formula; space group; case; functional; result
HfN₄Nb₂Ta; P2/m; -; revTPSS; D(E) averaged from about 0.2 eV below to about 0.2 eV above EF 0.393 states/eV per atom
MnSnSe3; R3; +2% uniaxial strain along [0001]; PBEsol; "D(E) averaged from about 0.2 eV below to about 0.2 eV above EF 0.408 states/eV per atom; spin polarization ratio near the Fermi energy 8.63 %; max. atomic spin moment ms 3.927 μB"
AgAlCu₂; F4̄3m; -; revPBE; "D(E) averaged from about 0.2 eV below to about 0.2 eV above EF 0.277 states/eV per atom; ⟨vF⟩ 12.27 10⁵ m/s"
CdFeIn₈; C222; +5.4% shear strain between [010] and [100]; WC; "D(E) averaged from about 0.2 eV below to about 0.2 eV above EF 0.582 states/eV per atom; spin polarization ratio near the Fermi energy -33.78 %; max. atomic spin moment ms 2.087 μB; elastic strain energy 2.037 meV atom⁻¹; shearing stress 0.498 GPa"
HgZn2In; F-43m; -; PBEsol; "D(E) averaged from about 0.2 eV below to about 0.2 eV above EF 0.359 states/eV per atom; ⟨vF⟩ 16.10 10⁵ m/s"
Fe3Ni3AlSb; Amm2; -1.5% biaxial strain in the (001) plane; PBE; "D(E) averaged from about 0.2 eV below to about 0.2 eV above EF 0.750 states/eV per atom; spin polarization ratio near the Fermi energy -23.70 %; max. atomic spin moment ms 2.006 μB"
TaWSe4; P-6m2; -; LDA (VWN); D(E) averaged from about 0.2 eV below to about 0.2 eV above EF 0.424 states/eV per atom
DyFe₄Lu; F4̄3m; +2.4% biaxial strain in the (001) plane, other dimensions held; SCAN; "D(E) averaged from about 0.2 eV below to about 0.2 eV above EF 0.999 states/eV per atom; spin polarization ratio near the Fermi energy -39.27 %; max. atomic spin moment ms 5.440 μB"